Calculated properties

compound; symmetry; functional; result
SnS₂O₆F₂; P2₁/c; r2SCAN+rVV10; "electrons per atom (filled shells, Sn 5s) 1.8; band centre from the valence band top (filled shells, Sn 5s) -2.94 eV; electrons per atom (filled shells, Sn 5p) 0.9; band centre from the valence band top (filled shells, Sn 5p) -4.94 eV; electrons per atom (filled shells, S 3p) 1.3; band centre from the valence band top (filled shells, S 3p) -7.05 eV"
RbP₁₅; P1̄; r2SCAN+rVV10 shifted to the HSE06 gap; "calculated onset above band gap 0.33 eV; onset of direct absorption at 10 per μm 2.60 eV; direct absorption at 589 nm 0.00 per μm; efficiency of an ideal solar cell 0.5 μm thick by direct absorption 14.0 %"
AmTlTe₂; R3̄m; r2SCAN+rVV10; "plasma frequency 1.79 eV; rms Fermi velocity 2.60 ×10⁵ m/s; resistivity times mean free path 42.0 ×10⁻¹⁶ Ω m²; lowest plasma frequency 0.23 eV; highest plasma frequency 2.18 eV; resistivity times mean free path along best axis 28.2 ×10⁻¹⁶ Ω m²"
CH₈AsN₃O₄; P2₁/c; r2SCAN+rVV10; "mean Bader charge (C) 1.86 e; mean Bader charge (H) 0.53 e; mean Bader charge (As) 2.81 e; mean Bader charge (O) -1.24 e; mean Bader charge (N) -1.33 e"
Al₄Zr₃C₆; R3̄m; r²SCAN; mean interband ε2 from 800 to 2500 nm 12
Al₃NiSc₂; P6₃/mmc; r²SCAN; bulk modulus 108 GPa
Zn₂Au₂La₃Ge₄; Immm; r²SCAN; "permittivity at 633 nm (ε1) 6.4; permittivity at 633 nm (ε2) 20"
Sr6MnIn(BO3)6; P-1; r2SCAN+U shifted to the HSE06 gap; "refractive index at 589 nm (at 18° from c) 1.73; refractive index at 589 nm (at 31° from b) 1.78; refractive index at 589 nm (at 52° from a) 1.81"
Pd4Au3Ge; I4/mmm; r²SCAN; mean interband ε2 from 800 to 2500 nm 39
Mg2Pd5As2; P4/mmm; r²SCAN; "permittivity at 633 nm (ε1) -11; permittivity at 633 nm (ε2) 18"
TaCr₂Ba₃O₉; Ama2; r2SCAN+U; Curie Weiss temperature 327 K
Nb₃Se₃S; P6₃/m; r²SCAN; "nearest neighbours (Nb–Se) 2.58 Å; nearest neighbours (Nb–S) 2.63 Å"